Formula  Case  Theory  Remark  Result
H/Ru(0001) (1 ML, fcc hollow)  O atom (in a molecule with no bond to the surface; bonded to C) of intact adsorbed benzaldehyde, areal coverage of 0.99 per square nanometer  r2SCAN ΔSCF on r2SCAN+rVV10 geometries  not checked against measurements  initial-state part of the O 1s shift (relative to O bonded to C in gaseous benzaldehyde, after adding the adsorbate-free surface's work function) 0.35 eV
SiO₂/Si(110)  O atom (bonded to 2 Si at 1.64 to 1.67 Å with an angle of 141°; 2.6 Å from the defect's centre; 0.4 Å into the Si from the interface) at a Si vacancy (charge -1; spin moment 1 μB; 2.9 Å into the Si from the interface) in a stack  PBEsol ΔSCF on HSE06 geometries  atoms' shifts narrowly missed their lab check; one small model of the interface; includes this model's interface dipole  O 1s core-level shift in the initial-state approximation, relative to the average for atoms inside the amorphous SiO₂ in the absence of the defect -0.01 eV; final-state relaxation component of the oxygen 1s photoemission shift from the average line inside the amorphous SiO₂ before the defect is introduced -1.32 eV
bare hexagonal La2O3(0001)  surface O atom (bonded to 3 La, and to Si of the adsorbate; 0.5 Å above the adsorbate-free surface's top heavy atom) beside reacted Si2H6 (split into SiH3 (on O) and SiH3 (on La)), coverage 0.83 per nm²  r2SCAN ΔSCF on r2SCAN+rVV10 geometries  its lab check passed, but had no case like this; the substrate's O line converged slowly; other products may be lower  ΔBE_initial(O 1s) vs. substrate peak 1.40 eV
bare Cu2O(111)  surface O atom (bonded to N of the adsorbate; 2.6 Å above the adsorbate-free surface's top heavy atom) beside reacted NF3 (split into NO (with O from the slab, with no bond to the surface) and 3 × F (on Cu)), coverage 0.81 per nm²  r2SCAN ΔSCF on r2SCAN+rVV10 geometries  its lab check passed, but had no case like this; another termination may be more stable; the surface is metastable, as it has a lower form; includes a rearrangement of the slab; other products may be lower; functionals disagree widely  ΔBE_initial(O 1s) vs. substrate peak 4.90 eV
silanol-terminated SiO₂ (α-cristobalite, (101) face) with 4.9 single ≡Si–OH sites per nm²  O atom (in C9H17N2O3Ti; bonded to 2 O) of the adsorbed product of the step O-Ti(C5H5)(NMe2)2* + O3 → O-Ti(NMe2)2(C5H5O3)* (earlier: TiCp(NMe2)3 binds at O-H and loses NMe2 as HNMe2), areal coverage of 0.61 per square nanometer  r2SCAN ΔSCF on r2SCAN+rVV10 geometries  not checked against measurements; the product may have lower forms  initial-state part of the O 1s shift (relative to O bonded to 2 O in gaseous O3) -4.52 eV
hydroxylated wurtzite ZnO(0001), with 5.6 bridging OH per nm²  O atom (in HO2; bonded to H and O, and to Zn of the surface; donating an H bond to O) of the adsorbed product of the step OH* + H2O2 → OOH* + H2O, coverage 0.92 per nm²  r2SCAN ΔSCF on r2SCAN+rVV10 geometries  not checked against measurements; the slab has an unscreened polarization field; the product may have lower forms  initial-state part of the O 1s BE shift, referenced to O bonded to H and O in gaseous H₂O₂ -2.10 eV